crystal  symmetry  system  method  result
Au$_{4}$CuGa  -  (010) surface slab, about 11 Å thick ({001} on the underlying tetragonal axes), with Ag for the outermost Au  GGA-PBEsol  mean distance to the nearest neighbour 2.669 Å; height between the outermost atoms 8.793 Å; distance from a replaced site to the nearest atom of the rest of the film 2.668 Å
Cs$_{5}$CuSb$_{2}$(11$\bar{2}$0) surface  R$\bar{3}$m, #166  9.5 Å film  r²SCAN  mean distance to the nearest neighbour 3.191 Å; distance between the film's outermost nuclei 7.407 Å; shortest distance between two atoms 2.497 Å
ZrNbCAs(11$\bar{2}$0) surface  P$\bar{3}$m1, #164  6.7 Å film  r²SCAN  mean distance to the nearest neighbour 2.290 Å; distance between the film's outermost nuclei 5.671 Å; shortest distance between two atoms 2.127 Å
aluminum tetraoxycarbide (Al$_{4}$CO$_{4}$)  Cmc2$_{1}$, #36  (110) slab, 9.6 Å film  r²SCAN  mean distance to the nearest neighbour 1.758 Å; distance between the film's outermost nuclei 8.189 Å; shortest distance between two atoms 1.692 Å
W$_{2}$MoCo$_{3}$(110) surface  Pmm2, #25  6.4 Å film  r²SCAN  mean distance to the nearest neighbour 2.474 Å; distance between the film's outermost nuclei 4.260 Å; shortest distance between two atoms 2.427 Å
RuNbO$_{4}$(001) surface  P$\bar{4}$2$_{1}$m, #113  11.5 Å film  r²SCAN  mean distance to the nearest neighbour 1.934 Å; distance between the film's outermost nuclei 10.14 Å; shortest distance between two atoms 1.898 Å
HfMo2O8  P-3m1  sheet, 1 layer  r2SCAN+rVV10  mean distance to the nearest neighbour 1.780 Å; height between the outermost atoms 6.916 Å; lattice constant a 5.851 Å
WRhPt$_{3}$Ni(010) surface  Cmcm, #63  14.0 Å film  r²SCAN  mean distance to the nearest neighbour 2.630 Å; distance between the film's outermost nuclei 12.60 Å; shortest distance between two atoms 2.499 Å
LaMnSi(100) surface  P4/nmm, #129  10.0 Å film  GGA-PBEsol  mean distance to the nearest neighbour 2.490 Å; distance between the film's outermost nuclei 8.238 Å; shortest distance between two atoms 2.300 Å
CdZn$_{4}$S$_{3}$Te$_{2}$(100) surface  Imm2, #44  8.1 Å film  HSE  mean distance to the nearest neighbour 2.392 Å; distance between the film's outermost nuclei 7.493 Å; shortest distance between two atoms 2.286 Å
Ta$_{8}$Zn(110) surface  I4/mmm, #139  13.6 Å film  r²SCAN  mean distance to the nearest neighbour 2.778 Å; distance between the film's outermost nuclei 11.23 Å; shortest distance between two atoms 2.757 Å
AuSn$_{4}$  -  (001) surface slab, about 10 Å thick, with Ag for the outermost Sn  GGA-PBEsol  mean distance to the nearest neighbour 2.738 Å; height between the outermost atoms 7.521 Å; distance from a replaced site to the nearest atom of the rest of the film 2.711 Å
Au$_{8}$Cu(001) surface  I4/mmm, #139  5.9 Å film  r²SCAN  mean distance to the nearest neighbour 2.794 Å; distance between the film's outermost nuclei 3.961 Å; shortest distance between two atoms 2.664 Å
Mg$_{8}$Ag$_{6}$Sn(0001) surface  R$\bar{3}$, #148  11.2 Å film  r²SCAN  mean distance to the nearest neighbour 2.780 Å; distance between the film's outermost nuclei 9.383 Å; shortest distance between two atoms 2.762 Å
SnAsSe$_{3}$  R3m, #160  isolated sheet, 1 layer  r2SCAN+D3(BJ)  mean distance to the nearest neighbour 2.700 Å; height between the outermost atoms 6.620 Å; lattice constant a 3.843 Å
U$_{2}$O$_{2}$Te(101) surface  I4/mmm, #139  11.1 Å film  GGA-PBEsol  mean distance to the nearest neighbour 2.414 Å; distance between the film's outermost nuclei 9.510 Å; shortest distance between two atoms 2.138 Å
La2PdGa10  -  (101) film, about 13 Å thick (on the ordered crystal's own axes), with In for the outermost Ga  GGA-PBEsol  mean distance to the nearest neighbour 2.638 Å; height between the outermost atoms 13.08 Å; distance from a replaced site to the nearest atom of the rest of the film 2.627 Å
Y$_{3}$AuZn$_{2}$(10$\bar{1}$0) surface  P$\bar{3}$m1, #164  13.0 Å film  r²SCAN  mean distance to the nearest neighbour 2.983 Å; distance between the film's outermost nuclei 11.56 Å; shortest distance between two atoms 2.926 Å
ScHf$_{2}$N$_{3}$(10$\bar{1}$0) surface  P$\bar{3}$m1, #164  11.0 Å film  r²SCAN  mean distance to the nearest neighbour 2.129 Å; distance between the film's outermost nuclei 9.858 Å; shortest distance between two atoms 1.952 Å
Eu2PBr  R-3m  (11-20) surface, 8.4 Å film  GGA-PBEsol  mean distance to the nearest neighbour 2.856 Å; distance between the film's outermost nuclei 6.278 Å; shortest distance between two atoms 2.799 Å
TiNbNi$_{2}$Zn$_{2}$  -  (10$\bar{1}$0) surface slab, about 15 Å thick, with Pt for the outermost Ni  GGA-PBEsol  mean distance to the nearest neighbour 2.484 Å; height between the outermost atoms 13.79 Å; distance from a replaced site to the nearest atom of the rest of the film 2.507 Å
In2SnSe  I-42d  (110) surface, 6.7 Å film  r²SCAN  mean distance to the nearest neighbour 2.754 Å; distance between the film's outermost nuclei 6.078 Å; shortest distance between two atoms 2.690 Å
MnAuZn2  I-4m2  (100) surface, 6.0 Å film  r²SCAN  mean distance to the nearest neighbour 2.696 Å; distance between the film's outermost nuclei 4.314 Å; shortest distance between two atoms 2.633 Å
copper indium sulfide (CuInS$_{2}$)  R3m, #160  (11$\bar{2}$0) slab, 5.8 Å film  r²SCAN  mean distance to the nearest neighbour 2.298 Å; distance between the film's outermost nuclei 4.232 Å; shortest distance between two atoms 2.204 Å